Formula  Space group  Case  Method  Remark  Result
zinc indium gallium oxide (ZnInGaO4)  R3m  Si substitutional on In, ordered model, q = +1, n_def = 1×10²⁰ cm⁻³, without phonon-carrier scattering  HSE06 (partly with r²SCAN force constants) + T-matrix and Boltzmann transport  the same calculation in r2SCAN missed its lab check on dopants that give free carriers; the defect's scattering is probably a little low; the real, disordered material conducts heat much less well  lattice thermal conductivity along the c axis at 300 K 16.4 W/(m·K)
4H-SiC  -  H substitutional on C, 4H structure, H off-center at the quasicubic C site, 1×10²⁰ defects per cm³ in the -1 charge state, ignoring scattering by free carriers, averaged over crystal directions  HSE06 (partly with r²SCAN force constants) + T-matrix and Boltzmann transport  the same calculation in r2SCAN missed its lab check on dopants that give free carriers; the defect's scattering is probably a little low; from a small supercell, whose images affect the defect strongly; rough, as an atom is too loosely held to be harmonic  lattice thermal conductivity (T = 300 K, boundary mean free path Λb = 20 nm) 23.5 W/(m·K); lattice thermal conductivity (T = 300 K, boundary mean free path Λb = 100 nm) 44.7 W/(m·K); lattice thermal conductivity (T = 300 K, boundary mean free path Λb = 1000 nm) 61.9 W/(m·K)
cubic In2O3  -  Cd substitutional on In, In site with C2 symmetry, charge state -1, free-carrier scattering neglected, defect concentration 1 × 10²⁰ cm⁻³  HSE06 (partly with r²SCAN force constants) + T-matrix and Boltzmann transport  the same calculation in r2SCAN missed its lab check on dopants that give free carriers  κL (300 K, defect mass perturbation only) 12.8 W/(m·K)
cubic InAs  F-43m  vanadium substitutional on In, neutral defect with 2 unpaired electrons, concentration 1 × 10²⁰ cm⁻³  r²SCAN + T-matrix and Boltzmann transport  this method missed its lab check; leaves out scattering by the defect's spin or reorientation; the host's gap nearly or wholly closes in this functional  κL (300 K, defect mass perturbation only) 20.7 W/(m·K); phonon thermal conductivity at 300 K with defect-induced force-constant changes but no mass difference 20.1 W/(m·K)